Task: estimate the HSE result for the PtK2H4(100) surface (P4_2/mnm) (11.1 Å film).
Answer: slab thickness between the outermost nuclei 10.47 angstrom and shortest interatomic distance 1.640 angstrom

Task: estimate the HSE result for the (100) surface of K5H4F (Immm) (7.8 Å film).
Answer: slab thickness between the outermost nuclei 5.814 angstrom and shortest interatomic distance 2.521 angstrom

Q: What does GGA-PBEsol give for the (110) surface of InGaSSe (Pmn21) (11.8 Å film) (remark: doubtful: the cells may differ in a second way, such as a distortion that only some of them made, so their differences needn't come from the stated change)?
A: The slab thickness between the outermost nuclei is 8.652 angstrom.

Task: estimate the r²SCAN result for the (110) surface of ScAu (Pm-3m) (14.2 Å film).
Answer: slab thickness between the outermost nuclei 12.12 angstrom

Task: estimate the r²SCAN result for the GaZn3La4(11-20) surface (R-3m) (7.8 Å film) (remark: doubtful: the cell's symmetry or starting geometry may have kept it from a lower structure).
Answer: slab thickness between the outermost nuclei 5.235 angstrom

Task: estimate the GGA-PBEsol result for the (100) surface of In2Sn5 (Immm) (6.7 Å film) (remark: doubtful: the cells may differ in a second way, such as a distortion that only some of them made, so their differences needn't come from the stated change).
Answer: slab thickness between the outermost nuclei 6.550 angstrom

Task: estimate the r²SCAN result for the Al2La2Ge(100) surface (Cmcm) (8.2 Å film) (remark: doubtful: the cells may differ in a second way, such as a distortion that only some of them made, so their differences needn't come from the stated change).
Answer: slab thickness between the outermost nuclei 7.213 angstrom

Q: What does GGA-PBEsol give for the InTi3(110) surface (Fm-3m) (6.9 Å film) (remark: doubtful: the cell's symmetry or starting geometry may have kept it from a lower structure)?
A: The slab thickness between the outermost nuclei is 4.732 angstrom and the shortest interatomic distance is 2.744 angstrom.

Task: estimate the r²SCAN result for the CuTi2H2(100) surface (I4/mmm) (4.7 Å film).
Answer: slab thickness between the outermost nuclei 3.558 angstrom and shortest interatomic distance 1.840 angstrom

Task: estimate the r²SCAN result for the Ag2Ba4N(010) surface (P2_1/m) (11.5 Å film) (remark: doubtful: the cells may differ in a second way, such as a distortion that only some of them made, so their differences needn't come from the stated change).
Answer: slab thickness between the outermost nuclei 11.45 angstrom

Q: What does r²SCAN give for the RuLiRbF6(11-20) surface (P312) (5.3 Å film) (remark: doubtful: the run may have ended in a false, metastable or unconverged electronic or spin state)?
A: The slab thickness between the outermost nuclei is 4.374 angstrom.

Q: What does HSE give for the (11-20) surface of SrZnBiH (P3m1) (9.0 Å film)?
A: The slab thickness between the outermost nuclei is 8.947 angstrom and the shortest interatomic distance is 1.626 angstrom.

Q: What does GGA-PBEsol give for the InHBr(001) surface (C2/m) (8.9 Å film)?
A: The slab thickness between the outermost nuclei is 7.025 angstrom and the shortest interatomic distance is 0.763 angstrom.

Task: estimate the GGA-PBEsol result for the ErH3O3(0001) surface (P6_3/m) (5.2 Å film) (remark: not the ground state).
Answer: slab thickness between the outermost nuclei 4.782 angstrom and shortest interatomic distance 0.973 angstrom

Q: What does HSE give for the CsHS(101) surface (I4/m) (6.0 Å film)?
A: The slab thickness between the outermost nuclei is 3.309 angstrom and the shortest interatomic distance is 1.347 angstrom.

Task: estimate the r²SCAN result for the PdLiH(110) surface (P4/mmm) (21.4 Å film).
Answer: slab thickness between the outermost nuclei 20.25 angstrom and shortest interatomic distance 1.825 angstrom

Task: estimate the r²SCAN result for the AgHS(110) surface (Ama2) (4.3 Å film).
Answer: slab thickness between the outermost nuclei 4.867 angstrom and shortest interatomic distance 1.348 angstrom

Task: estimate the r²SCAN result for the Au2Yb(110) surface (I4/mmm) (12.9 Å film).
Answer: slab thickness between the outermost nuclei 10.59 angstrom

Q: What does r²SCAN give for the (100) surface of BaCaSb (P4/nmm) (9.9 Å film) (remark: doubtful)?
A: The slab thickness between the outermost nuclei is 8.507 angstrom.

Task: estimate the HSE result for the (11-20) surface of ScSH (P-6m2) (3.5 Å film).
Answer: slab thickness between the outermost nuclei 2.474 angstrom and shortest interatomic distance 1.959 angstrom

Q: What does HSE give for the ZnNa2PH(100) surface (P2_1/m) (17.9 Å film)?
A: The slab thickness between the outermost nuclei is 16.55 angstrom and the shortest interatomic distance is 1.735 angstrom.

Q: What does HSE give for the TlNO2(10-10) surface (P3_121) (15.9 Å film) (remark: doubtful: the cells may differ in a second way, such as a distortion that only some of them made, so their differences needn't come from the stated change)?
A: The slab thickness between the outermost nuclei is 16.10 angstrom.

Q: What does HSE give for the SrHN(110) surface (I4mm) (15.9 Å film)?
A: The slab thickness between the outermost nuclei is 15.19 angstrom and the shortest interatomic distance is 1.029 angstrom.

Q: What does r²SCAN give for the (11-20) surface of CsInVCl6 (P312) (9.8 Å film) (remark: not the ground state; doubtful: the cell's symmetry or starting geometry may have kept it from a lower structure)?
A: The slab thickness between the outermost nuclei is 9.917 angstrom and the shortest interatomic distance is 2.276 angstrom.